DFT results

formula; space group; case; functional; result; experiment
H4NF; P63mc; -; r²SCAN; "length of lattice vector a 4.414 Å; length of lattice vector c 7.128 Å"; a = 4.44 Å (hP4)
Sn2PbAu2Mg; R3m, rhombohedral; indium incorporated on the lead sublattice, 1 of 4 replaced; GGA-PBEsol; "length of lattice vector a 4.622 Å; length of lattice vector c 23.29 Å; average distance from the impurity site to the 10 nearest atoms 3.150 Å; relative variation of the volume per atom -1.403 %"; -
Ba2CaMoO6; I4/m; La substituting for Ba, 1 in 6; r²SCAN; "length of lattice vector a 5.902 Å; length of lattice vector c 8.395 Å; average distance from the impurity site to the 12 nearest atoms 2.910 Å; relative variation of the volume per atom -0.927 %"; -
PtHfSe4; P-3m1, trigonal; -; rev-vdW-DF2; "length of lattice vector a 3.736 Å; length of lattice vector c 11.51 Å"; -
ordered Pt2Ge0.5Si0.5; C2/m, monoclinic; -; GGA-PBEsol; "length of lattice vector a 7.276 Å; b 3.938 Å; length of lattice vector c 7.276 Å"; -
ordered In0.25Ga0.75Se0.75S0.25; P3m1, trigonal; biaxially strained by +2% in the ordered crystal's own (0001) plane; PBE+D3(BJ); "length of lattice vector a 3.863 Å; length of lattice vector c 15.76 Å"; -
ZrTiCN; P4mm, tetragonal; chlorine incorporated on the carbon sublattice (next to 5 Ti and 1 Zr), 1 of 8 replaced; r²SCAN; "length of lattice vector a 3.214 Å; length of lattice vector c 9.028 Å; average distance from the impurity site to the 6 nearest atoms 2.477 Å; relative variation of the volume per atom 2.752 %"; -
ZrSSe; Imma, orthorhombic; -; r²SCAN; "length of lattice vector a 7.468 Å; b 7.665 Å; length of lattice vector c 10.58 Å"; -